Simulation summary

- BeZnSi₂P₄ (I4̄): HSE06 hybrid DFT cell volume per atom 17.8 A^3/atom
- MgAuZn (Cmcm): r2SCAN+rVV10 formation energy per atom -0.40 eV per atom
- tetragonal WSi2 (I4/mmm), (110) surface: the study of adsorption in HSE06 (starting from r2SCAN's structures) adsorption energy E_ads of O at the HSE06 level -0.66 eV
- scandium monocarbide (010) (Pnma): DFT (PBEsol) electron work function 3.62 eV
- pyrochlore Y₂V₂O₇: r2SCAN meta-GGA ρ 5.21 g/cm^3, ΔE vs. competing phases 49 meV per atom, energy of cohesion 6.65 eV per atom, total DOS at the Fermi energy 0.09 per eV per atom
- indium monosulfide (Pnnm): r2SCAN meta-GGA electronic dielectric permittivity ε_el (r2SCAN meta-GGA) 7.84
- Cs₂MnBr₅ (P4/mmm): HSE06 hybrid DFT calculated band-gap energy 1.62 eV
- SmTiO₃Cl (001) (C2/m): r2SCAN meta-GGA (remark: 4f levels left out) ionization potential (IP) 7.63 eV